Compound & Space group & System & Theory & Remark & Result \\
\hline
Hf3InN & Cmcm & neutral In vacancy, 30-atom cell & PBEsol & - & DOS within ~0.4 eV of E_F 0.560 states/eV per atom \\
TiVC & R3m & - & PET-OMAD-S (machine-learned potential) & - & lowest optical-branch frequency at the BZ center (negative for an imaginary mode) 271.8 cm^-1 \\
Ba2HoTaO6 & I4/m & - & HSE06 & doubtful & computed largest eigenvalue gap in the neighborhood of the Fermi level 5.142 eV \\
MgC2 & P42/mnm & Cu replacing Mg (Cu_Mg), 1 out of 16 & r2SCAN & - & a-axis lattice constant 3.922 Å; c lattice constant 4.918 Å; mean distance between the dopant and its 2 nearest neighbours 1.952 Å; relative change in volume per atom -1.047 % \\
Hf4FeSi & P4/mcc & (101) surface, 6.1 Å film & r2SCAN+rVV10 & - & work function 3.9 eV \\
Na2HgSnSe4 & I-4 & - & PBEsol & - & electron effective mass 0.19 m0 \\
HfRh4Zn2Al & P4/mmm & In substituting for Al, 1 in 4 & PBEsol & - & DOS within ~0.4 eV of E_F 0.248 states/eV per atom \\
In6AlP3As4 & Cm & Sn replacing As (Sn_As) (site 4 of 4), 1 out of 12 & r2SCAN & - & DOS within ~0.4 eV of E_F 0.404 states/eV per atom \\
Y2IrNi3Ga4 & P-4m2 & neutral vacant Ga site (Va_Ga) (site 3 of 3), 30-atom supercell & PBEsol & - & mean outward relaxation of the nearest neighbours around the defect -0.465 Å; greatest distance moved by any host atom 0.906 Å \\
MgGa2Te4 & I-4 & Ca replacing Mg (Ca_Mg), 1 out of 5 & PBEsol & - & energy of substitution -0.8 eV \\
V3Mo & Immm & (100) surface, 9.0 Å film & SOGGA & - & work function 3.9 eV \\
(101) YSc2Ir3 surface & P4/mmm & 12.3-Å-thick slab & LDA & - & work function 3.1 eV \\
HfAt4 & P-1 & neutral At vacancy (2-fold site), 30-atom cell & HISS & doubtful & computed largest eigenvalue gap in the neighborhood of the Fermi level 1.307 eV \\
TiNbMo & P3m1 & (11-20) surface, 6.7 Å film & optB88-vdW & - & DOS within ~0.2 eV of E_F 1.353 states/eV per atom \\
PtTe2 & - & Ti replacing Pt (Ti_Pt) in a sheet, 1 out of 12 & HSE06 & - & a-axis lattice constant 3.945 Å; thickness t measured between outermost atomic centres 3.357 Å; mean distance between the dopant and its 6 nearest neighbours 2.785 Å; per-atom area change ΔA/A_0 -1.278 % \\
Y3Au2Zn & P4/mmm & (110) surface, 7.5 Å film & r2SCAN & - & specific surface energy 1.1 J/m2 \\
MgNbZn2 & P4/mmm & neutral Zn vacancy, 32-atom cell & optPBE-vdW & - & DOS within ~0.4 eV of E_F 0.386 states/eV per atom \\
ScCo4Sb2 & P42/mnm & - & PBEsol & - & DOS within ~0.4 eV of E_F 1.209 states/eV per atom; spin polarization near the Fermi level -22.97 %; maximum site-projected spin moment 0.765 μB \\
Y2Ni4ZnGe3 & C222 & Al replacing Ni (Al_Ni) (site 2 of 3), 1 out of 12 & PBEsol & - & energy of substitution 0.1 eV \\
(110) FeNi2 surface & I4/mmm & 7.0-Å-thick slab & WC & - & computed band-gap energy 0.0 eV \\
Ag3Cu4 & R3 & Au replacing Cu (Au_Cu) (site 1 of 2), 1 out of 16 & HSE06 & doubtful: it includes the strain energy of another functional's geometry & energy of substitution -0.3 eV \\
LaRuNiGa2 & P4/nmm & neutral vacant Ga site (Va_Ga) (4-fold site), 30-atom supercell & BEEF-vdW & - & DOS within ~0.4 eV of E_F 0.671 states/eV per atom \\
In2Ga4PSb5 & P3m1 & Sn replacing Sb (Sn_Sb) (site 2 of 5), Sn doping level: 5% & PBEsol & doubtful & total spin magnetic moment of the cell 0.108 μB; maximum site-projected spin moment 0.006 μB \\
HfNb3CN2 & Imm2 & (010) surface, 11.1 Å film & LDA & - & work function 3.3 eV \\